Simulation summary

[HSE] Cl interstitial near the amorphous HfO2/amorphous InGaZn4O7 interface, 3.2 Å into the amorphous InGaZn4O7 from interface 2, bonded to 3 Hf + 1 In + 1 Zn at charge +3, bonded to 2 Zn at charge -1 (remark: one site in one model; a metastable level; this method missed its lab check): Fermi level above the amorphous InGaZn4O7 VBM at which charge states 0 and -1 have equal formation energy = 1.43 eV, E_CBM(a-InGaZn4O7) − ε(0/-1) = 1.05 eV, Fermi level above the amorphous HfO2 VBM at which charge states 0 and -1 have equal formation energy = 1.45 eV, E_CBM(a-HfO2) − ε(0/-1) = 4.10 eV